First-principles data

Al on Ga's site next to Mn on Ga's site in wurtzite GaN (space group P63mc) (charge -1, spin 5/2, about C1 symmetry, nucleus: Ga with 4 N at 1.90 to 1.96 Å, 3.18 Å from the atom with the most spin) was studied in PBEsol on HSE06 geometries, where its ⁶⁹Ga quadrupole coupling constant equals -12.1 MHz and its spin density integrated over the atom's Voronoi cell equals 0.015 electrons.

Within r2SCAN, a Zn atom (bonded to 4 O; 3.81 Å from the defect) at an O vacancy (charge +2; the missing O was bonded to 2 Ga and 1 Zn; nearest metals Zn at 2.0 Å, Ga at 2.2 Å, Ga at 2.9 Å, Zn at 3.3 Å and Ga at 3.5 Å) in a-Ga-Zn-O (cation ratio Ga:Zn = 1:1) (remark: not checked against measurements; a learned potential made the glass; without the cell's charged background, about 0.2 eV higher per unit of positive charge; with the core hole its sign may differ) is found to have a Zn 1s binding energy shift in the initial-state approximation, relative to the Zn mean in the pristine film of 0.05 eV and a defect-induced initial-state shift in the Zn 1s binding energy of the same atom of 0.06 eV.

The reaction O-H* + InMe3 → O-InMe2* + CH4 (first ligand exchange) on dried amorphous SiO2, with strained, exposed Si and 1.4 free OH per nm² (lateral cell size 1.45 nm²) was studied in RPBE//r²SCAN+rVV10 (remark: not checked against measurements; may bind too strongly, as part of the slab is held; one patch of a glass that a learned potential made), where its reactant adsorption energy (negative if bound) equals 0.05 eV.

InGaZnO4 (R3m) with La on 6.25% of the Zn sites (7.7×10²⁰ cm⁻³) (crystal with Ga and Zn in separate layers, periodic array of neutral dopants, at the undoped r2SCAN lattice, no spin-orbit coupling) was studied in TASK on r²SCAN geometries (remark: not checked against measurements), where its number of free electrons per dopant atom equals 1.

Within ωB97X-D3(BJ), the product complex of the gas-phase ligand exchange MoOF4 + Al(N(CH3)2)3 → MoO(N(CH3)2)F3 + Al(N(CH3)2)2F (spin multiplicity 1) is found to have a distance between the Al and F atoms that become bonded in the reaction of 1.68 angstrom and a bond order (Mayer) of the Al–F bond formed on going from reactants to products of 1.09.

An N atom (in C8H24N4Ta; bonded to 2 C and Ta, and to Hf of the surface; one of 2 alike) of the adsorbed product of the step O-H* + Ta(NMe2)5 → O-Ta(NMe2)4* + HNMe2 on hydroxylated monoclinic HfO2 (001) facet with 7.6 μ-OH groups per nm² (coverage 0.95 × 10¹⁴ cm⁻²) was studied in PBEsol ΔSCF on r²SCAN+rVV10 geometries (remark: not checked against measurements; the product may have lower forms), where its nitrogen 1s core-level binding-energy shift relative to N bonded to 2 C and Ta in gaseous Ta[N(CH3)2]5, mean of 5 atoms of this kind equals -0.06 eV.

An O atom (of a hydroxyl; neighbours Ga at 1.91 Å (which has 4 O), Ga at 1.95 Å (5 O); H at 1.016 Å; 1.02 Å from the defect) at interstitial H (charge +1; as a hydroxyl; nearest metals Ga at 2.3 Å, Ga at 2.5 Å, In at 2.7 Å, In at 3.1 Å and In at 3.3 Å) in amorphous In-Ga oxide (In:Ga = 2:1) (1 eV broadening, energy scale calibrated to ZnO's measured peak) was studied in LAK with a full core hole on r²SCAN geometries (remark: such values missed their lab check; a learned potential made the glass; includes a lasting rearrangement of the glass), where its O K-edge XANES onset energy at σ = 0.25 Mb equals 533.75 eV, its normalized first moment of the O K-edge XAS spectrum over 528–548 eV equals 540.06 eV, its position of the 1st of 2 absorption peaks at the O K edge equals 535.3 eV and its hν at the 2nd of 2 O K-edge absorption maxima equals 539.5 eV.

Within one-shot HSE06 on r²SCAN+rVV10 orbitals and geometries, a free-standing (111) film of 6 cation layers cut from polar orthorhombic (Pca21) ZrO2 (polar axis c, with 1 × (OH⁻ added on the positive face and H⁺ added on the negative face), doped with 1 Sr for Zr and 1 O vacancy per 46 Å² cell, dopants in the middle layers) (remark: not checked against measurements; the doped film is only metastable) is found to have a solution energy with chemical potentials set by B1 SrO and m-ZrO2 of 0.923 eV per Sr.

Within DD-RSH-CAM, germanium substituting for sulfur in ordered ZnSe0.25S0.75 (space group P-43m) (atomically ordered alloy) is found to have a FWHM at 300 K of the luminescence from hole capture by a centre of charge -1 of 0.39 eV.

the reaction IrO(MeCp)* → IrO* + (MeCp)* on Ir(111) was studied in harmonic transition-state theory on r²SCAN+rVV10//rev-vdW-DF2 (remark: the same calculation in rev-vdW-DF2 missed its lab check on barriers; an adsorbate's ring lies on the surface, and has nearly left its metal; the path may rise further; only an estimate, as no saddle converged), where its base-10 logarithm of the forward reaction rate constant in s⁻¹ at 200 °C equals 2.6, its base-10 logarithm of the forward reaction rate constant in s⁻¹ at 300 °C equals 4.7 and its base-10 logarithm of the forward reaction rate constant in s⁻¹ at 400 °C equals 6.1.

Within rev-vdW-DF2, an ordered monolayer of the amine C12H27N (R-NH2 → RNH2*, R = dodecyl) on clean Ti(0001) (Γ = 5.39 molecules nm⁻², 2/cell) (remark: not checked against measurements; r2SCAN+rVV10's magnetism here may be an artefact; without spin, though the layer may be magnetic) is found to have a ΔE_rxn per molecule (vs uncoated surface + gas, negative if favourable) of -1.87 eV and an area-normalized reaction energy with respect to the uncoated substrate and the vapor (negative values favorable) of -10.1 eV/nm².

Within rev-vdW-DF2, PCH3 adsorbed on Al/Cu-terminated θ-CuAl2(101) (remark: this method missed its lab check) is found to have an E_form (ref. CH4(g), PH3(g), H2(g)) of -0.38 eV.

NH3(ads) on CO-precovered Mo(321) with a CO areal density of 9.0 × 10^14 cm⁻² (lateral cell area: 1.11 nm²) was studied in rev-vdW-DF2 (remark: the layer has a lower arrangement that the search missed; the search may have missed a lower arrangement of the layer), where its d_min(N–Mo), adsorbate N to surface Mo equals 2.27 angstrom and its nitrogen–hydrogen bond length in the adsorbate equals 1.03 angstrom.

An O atom (neighbours Ga at 1.93 Å (which has 3 O), Zn at 1.98 Å (4 O), Zn at 2.02 Å (4 O), Zn at 2.05 Å (4 O); 3.9 Å from the defect) at an O vacancy holding one H (charge -1; as H on metal; the missing O was bonded to 1 Ga and 3 Zn; nearest metals Ga at 1.8 Å, Zn at 2.0 Å, Zn at 2.0 Å, Zn at 2.6 Å and In at 3.3 Å) in amorphous 1:3:6 indium-gallium-zinc oxide was studied in r²SCAN ΔSCF (remark: not checked against measurements; a learned potential made the glass; it may ionize in a larger cell; metals trap two of the electrons, and in HSE06 such forms are almost never as stable as charge +1; without the cell's charged background, about 0.2 eV higher per unit of positive charge), where its core-electron binding energy shift ΔCEBE of O 1s from the O mean in the defect-free film equals -0.28 eV.

Pd in place of one Si atom in the top plane of the Co/Si-terminated CoSi(100) surface was studied in RPBE on rescaled rev-vdW-DF2 geometries (remark: the same calculation in rev-vdW-DF2 missed its lab check on pure metals; the clean slab may be magnetic), where its reaction energy ΔE for host + Pd(s) → Pd-substituted host + Si(s) equals 1.31 eV.

Within HSE06, a zinc vacancy in ZnTe (lowest-energy structure taken separately for each charge) (remark: a charge isn't stable at this strain; not checked against measurements) is found to have a charge transition level ε(-1/-2) relative to the VBM at +2% biaxial strain in the (001) plane, most favorable defect orientation of 0.387 eV.

the cleavage of the Si–N bond in the silicon nitride model cluster Si(OH)3-NHSi(OH)3 by aqueous HF2⁻ in the presence of NH4⁺ (3 additional explicit water molecules, 1 M preassociated etchant, associative pathway) was studied in PBE0-D3(BJ)/SMD//B3LYP-D4 (remark: this method missed its lab check; ωB97M-V's Si-N barriers are far below those from measured etch rates), where its overall free-energy barrier ΔG‡ (25 °C, largest climb from the reactants or any earlier minimum) equals 48.0 kJ/mol and its common logarithm of the transition-state theory (TST) rate per bond per second with 1 molar pre-associated etchant at 25 °C equals 4.4.

Al on Y's site next to interstitial O in cubic Y2O3 (space group Ia-3) (charge +2, C1 symmetry, local vibrational mode: the highest of 3) was studied in PBEsol at r²SCAN's lattice (remark: its lab check passed, but had no case like this), where its harmonic vibrational frequency equals 870 cm⁻¹.

Au migration by the vacancy mechanism in V2N (space group P-31m) (on V's site, paired with a vacancy of V) was studied in PBEsol on r²SCAN geometries (remark: not checked against measurements; activation energies built on it missed their lab check), where its E_m in the (001) plane equals 3.26 eV, its upper bound on the barrier to 3D long-range migration, E_m equals 3.29 eV and its peak energy of the highest impurity–vacancy exchange step, measured from the most strongly bound impurity–vacancy pair equals 3.26 eV.

Within ωB97M-V/SMD//B3LYP-D4 with no outer waters, aqueous [Ni(NH3)(H2O)5]³⁺ (octahedral, doublet) is found to have an intrinsic atomic orbital partial charge on nickel of 1.57 e, an intrinsic atomic orbital charge on the ammonia ligand of 0.49 e, a mean q_IAO per H₂O ligand of 0.19 e, an IAO charge on the most positive H of 0.462 e and a spin density condensed to the nickel atom of 0.94.

A Ga atom (with a share of the trapped electrons; neighbours O at 1.88, 1.93 and 1.96 Å; nearest metal Zn at 2.65 Å; 1.74 Å from the defect) at an O vacancy holding one H (charge -1; as H on metal; the missing O was bonded to 1 In, 1 Ga and 1 Zn; nearest metals Zn at 1.7 Å, Ga at 1.7 Å, In at 2.3 Å, In at 2.8 Å and Zn at 3.2 Å) in amorphous In-Ga-Zn oxide (In:Ga:Zn = 2:1:3) was studied in LAK on r²SCAN geometries (remark: such values missed their lab check; a learned potential made the glass; it may ionize in a larger cell; metals trap two of the electrons, and in HSE06 such forms are almost never as stable as charge +1), where its ⁷¹Ga quadrupolar coupling constant C_Q equals -22.6 MHz and its η (EFG) equals 0.55.

Within optB88-vdW//rev-vdW-DF2, the fragmentation of surface-bound Mo(NH)(PF3)4 into surface-bound Mo(PF3)4 and NH on the (001) face of beta-Mo2N terminated by molybdenum and nitrogen (remark: the same calculation in rev-vdW-DF2 missed its lab check; a bond is so stretched that an adsorbate may be little more than its pieces; further bonds break past the saddle) is found to have a forward barrier E_a,fwd, referenced to the adsorbed reactant of 0.46 eV.

Rhenium substituting for gallium in beta-Ga2O3 (space group C2/m) (charge +2, spin 1, on the Ga site with 6 O at a mean 2.00 Å, about C1 symmetry, nucleus: Ga with 4 O at 1.81 to 1.90 Å, 3.42 Å from the atom with the most spin) was studied in HSE06, where its ⁶⁹Ga quadrupole coupling constant equals 30.9 MHz, its quadrupole asymmetry parameter equals 0.87, its spin density integrated over the atom's Voronoi cell equals 0.005 electrons, its s-orbital spin population in the atom's PAW sphere equals 0.002 electrons, its l = 1 component of the spin population in the atom's PAW sphere equals 0.004 electrons and its d-projected spin magnetization within the atom's PAW sphere equals 0.001 electrons.

Within PBEsol ΔSCF on HSE06 geometries, an O atom (bonded to 1 W at 1.82 Å, 1 Ga at 1.94 Å and 1 In at 2.40 Å; bonded to the added W; 2.5 Å into the amorphous InGaZnO4 from the interface) at W on Ga's site with added F (charge +2; at the interface) in a stack of a-Al2O3-coated a-InGaZnO4 (remark: atoms' shifts narrowly missed their lab check; one small model of the interface; includes a wider rearrangement of the stack; atoms move off their sites) is found to have a ΔE_B(O 1s) relative to the same atom in the defect-free system of 1.43 eV, a contribution of initial-state effects to the oxygen 1s XPS shift compared with the same atom without the defect of 1.27 eV and a final-state contribution to the O 1s core-level shift relative to the same atom without the defect of 0.16 eV.